{"compound": "adsorbate-free AlN(10-10)", "system": "ordered monolayer of the carboxylic acid C7H6O2 (R-COOH → RCOO* + H*, R = phenyl, H* on a surface anion), 4.32 molecules per nm², 2 per cell", "method": "optB88-vdW on rev-vdW-DF2 geometries", "remark": "not checked against measurements", "monolayer formation energy per molecule from the uncoated substrate and the vapor (negative values favorable) [eV]": -4.58}